| crystal | space group | system | theory | remark | peak relaxation-time-normalized power factor at 300 K [×10¹⁰ W/(m K² s)] | peak relaxation-time-normalized power factor at 600 K [×10¹⁰ W/(m K² s)] | peak relaxation-time-normalized power factor at 900 K [×10¹⁰ W/(m K² s)] |
|---|---|---|---|---|---|---|---|
| SnTe2S6 | C2/m | n-type conduction | r²SCAN + spin-orbit coupling | The undoped crystal's own electrons and holes change the coefficient by 10 μV/K or more up to 10¹⁹ per cm³ at 900 K, and the second set's often at heavier doping and lower temperature too. Those values hang on the gap, and on giving electrons and holes the same relaxation time. r2SCAN usually makes a gap too narrow. HSE06 gives these bands a gap of 1.13 eV | 6.0 | 19 | 33 |
| CsSbS2 | P21/c | hole-type charge carriers | r²SCAN + spin-orbit coupling | - | 21 | 27 | 28 |